formula; symmetry; system; functional; remark; result
Cs2GeCl4Br2; I4/mmm; -; SCAN+rVV10; doubtful; hole effective mass mh* harmonically averaged over directions 1.786 m₀
Pb4Cd2O4BrCl3; P1; -; r2SCAN+rVV10; -; "hole effective mass mh* harmonically averaged over directions 1.281 m₀; ΔE_mix vs. C2/m Pb2CdO2Cl2 and C2/m Pb2CdO2Br2 1.480 meV atom⁻¹"
YBi3C6N12; R3; -; DFT-PBEsol; doubtful; hole effective mass mh* harmonically averaged over directions 2.434 m₀
GeBi2S4; R-3m; sheet, 1 layer; r2SCAN+rVV10; -; hole effective mass mh* harmonically averaged over directions 0.989 m₀
ordered SnSe0.625S0.375; P1; -; r2SCAN+rVV10; -; "hole effective mass mh* harmonically averaged over directions 0.273 m₀; ΔE_mix vs. Cmc21 SnS and Cmc21 SnSe 5.103 meV atom⁻¹"
Zr2SOH2Br2; Pm; -; rev-vdW-DF2; -; "hole effective mass mh* harmonically averaged over directions 0.997 m₀; ΔE_mix vs. R3m ZrSHBr and R3m ZrOHBr 10.40 meV atom⁻¹"
PbZnTe2; R3m; -; DFT (LDA); -; hole effective mass mh* harmonically averaged over directions 0.419 m₀
InBiS; C2/m; two-dimensional (2D) nanosheet, 2L; r2SCAN+D3(BJ)+SOC; -; hole effective mass mh* harmonically averaged over directions 0.207 m₀
Bi2YInO6; Pc; -; DFT-PBEsol; doubtful; hole effective mass mh* harmonically averaged over directions 1.957 m₀
ordered Ba0.25Sr0.75S; P4/mmm; -; DFT-PBEsol; -; "hole effective mass mh* harmonically averaged over directions 0.515 m₀; G_VRH 31.48 GPa; Young's modulus E in the Hill approximation 78.32 GPa; elastic stiffness coefficient c11 90.36 GPa; elastic stiffness coefficient c12 44.30 GPa"
Cs3RbPd2Se4; Cm; -; DFT-r2SCAN; -; "hole effective mass mh* harmonically averaged over directions 1.258 m₀; G_VRH 11.32 GPa; Young's modulus E in the Hill approximation 30.01 GPa; ΔE_mix vs. Immm Rb2PdSe2 and Immm Cs2PdSe2 4.394 meV atom⁻¹; polycrystalline Poisson's ratio ν (Hill average) 0.325; longitudinal sound velocity vl (polycrystalline) 2.884 km/s"
CaMg3F8; Pm-3m; -; rSCAN; -; hole effective mass mh* harmonically averaged over directions 1.893 m₀
TlMnSbI6; P312; -; DFT-PBEsol; -; "hole effective mass mh* harmonically averaged over directions 0.824 m₀; G_VRH 5.81 GPa; Young's modulus E in the Hill approximation 15.51 GPa; elastic stiffness coefficient c11 29.83 GPa; elastic stiffness coefficient c12 16.39 GPa; elastic stiffness coefficient c13 11.65 GPa"
rock-salt MgSe; -; -; DFT-r2SCAN; -; "hole effective mass mh* harmonically averaged over directions 0.402 m₀; G_VRH 46.58 GPa; Young's modulus E in the Hill approximation 113.2 GPa; elastic stiffness coefficient c11 124.8 GPa; elastic stiffness coefficient c12 37.02 GPa; elastic stiffness coefficient c44 48.46 GPa"
Y2LuScO6; P-6m2; -; r2SCAN+D3(BJ)-ATM; -; hole effective mass mh* harmonically averaged over directions 1.156 m₀
Rb2HgGeSe4; I-4; -; mBEEF; -; hole effective mass mh* harmonically averaged over directions 1.004 m₀
HMnCl3; P-1; -; DFT-r2SCAN; "not the ground state; doubtful"; hole effective mass mh* harmonically averaged over directions 1.496 m₀
9R-BaSiO3; -; -; revTPSS; -; hole effective mass mh* harmonically averaged over directions 1.834 m₀
Re2SeTe3; P-1; -; BEEF-vdW; -; hole effective mass mh* harmonically averaged over directions 0.584 m₀
MgPb2SnSe4; C2/m; -; DFT-PBEsol; doubtful: the gap is so narrow that the bands may be inverted; hole effective mass mh* harmonically averaged over directions 0.145 m₀
La2SeF2Cl2; R-3m; sheet, 1 layer; r2SCAN+rVV10; -; hole effective mass mh* harmonically averaged over directions 0.634 m₀
MgLaInSiO6; I-4; -; WC; -; hole effective mass mh* harmonically averaged over directions 3.220 m₀
Cd4As5P3; P1; -; DFT-PBEsol; doubtful; hole effective mass mh* harmonically averaged over directions 0.586 m₀
HfZrS2Se2; Pm; two-dimensional (2D) nanosheet, 2L; GLLB-SC; -; hole effective mass mh* harmonically averaged over directions 0.263 m₀